{"compound": "[Au(C₂H₇NO)₂(H₂O)]3+ cation in aqueous media", "system": "square planar, singlet, ligand bound by 1 alcohol OH and 2 amine N, protonated at alcohol O and coordinated alcohol O; ligand, in any protonation state: ethanolamine", "method": "ωB97M-V/SMD//B3LYP-D4 with no outer waters", "lowest Au–N_amine Wiberg bond index": 0.50, "max WBI(Au–N_amine) to the ligand": 0.52, "Wiberg bond order from gold to the ligand's alcohol OH": 0.31, "gold–water Wiberg bond order (WBO)": 0.34}
{"compound": "lone lead adatom on suspended monolayer 1H-WSe₂ with one oxygen dopant replacing an Se atom of the upper face", "method": "rev-vdW-DF2 on r2SCAN+rVV10 geometries", "remark": "not checked against measurements; assumes that the spin changes freely", "through-layer migration barrier for an atom landing on the upper face, relative to its landing site [eV]": 5.77, "penetration barrier from below, relative to the landing site [eV]": 5.54}